Calculated properties

## R3m-phase InGaZnO₄ doped on the Ga site at W/(W + Ga) = 11.1 at.% (1.4×10²¹ W atoms/cm³), Ga/Zn layer-ordered crystal, periodic neutral dopants on C_s sites, pristine r2SCAN cell, no SOC
TASK on r2SCAN geometries results
remark: not checked against measurements; another form is close in energy, and other methods may prefer it
mean energy of the minority-spin W d level in the conduction band (above the valence band edge): 5.25 eV
bottom of the minority-spin W d level in the conduction band (above the valence band edge): 5.03 eV
top of the minority-spin W d level in the conduction band (above the valence band edge): 5.57 eV
occupied fraction of the W d-derived minority-spin level inside the conduction band: 0.0 %
share on W of the minority-spin W d level in the conduction band: 67 %

## W-substituted SnO₂ (P42/mnm, 2.08% of the Sn sublattice, dopant concentration 5.7×10²⁰ cm⁻³), non-SOC calculation, ordered array of neutral impurities, host at its undoped r2SCAN lattice constants
LAK on r2SCAN geometries results
remark: not checked against measurements
mean energy of the minority-spin W d level in the conduction band (above the valence band edge): 3.84 eV
bottom of the minority-spin W d level in the conduction band (above the valence band edge): 3.65 eV
top of the minority-spin W d level in the conduction band (above the valence band edge): 4.02 eV
occupied fraction of the W d-derived minority-spin level inside the conduction band: 0.0 %
share on W of the minority-spin W d level in the conduction band: 64 %

## SnO₂ (tetragonal, P42/mnm) with 4.17% W occupancy of the Sn site (1.1×10²¹ cm⁻³), non-SOC calculation, ordered array of neutral impurities, host at its undoped r2SCAN lattice constants
TASK on r2SCAN geometries results
remark: not checked against measurements; dopant states pin the Fermi level, so the carrier count is an estimate
mean energy of the minority-spin W d level in the conduction band (above the valence band edge): 5.15 eV
bottom of the minority-spin W d level in the conduction band (above the valence band edge): 4.62 eV
top of the minority-spin W d level in the conduction band (above the valence band edge): 5.55 eV
occupied fraction of the W d-derived minority-spin level inside the conduction band: 0.0 %
share on W of the minority-spin W d level in the conduction band: 59 %